[DFT (r2SCAN)] cubic BN, (Be_{B}–Be_{B}) defect complex, charge state 0 (remark: such values missed their lab check, which had only other elements; the ground state's spin is unsure): initial-state chemical shift of the B 1s binding energy with respect to the defect-free host, averaged over 2 atoms located 2.2 Å from the center of the defect = -0.52 eV, B 1s EB(defective) − EB(pristine) in the initial-state picture for an atom 2.9 Å from the defect centre = -0.35 eV, initial-state chemical shift of the B 1s binding energy with respect to the defect-free host, averaged over 3 atoms located 3.3 Å from the center of the defect = -0.28 eV, B 1s EB(defective) − EB(pristine) in the initial-state picture for an atom 3.4 Å from the defect centre = -0.28 eV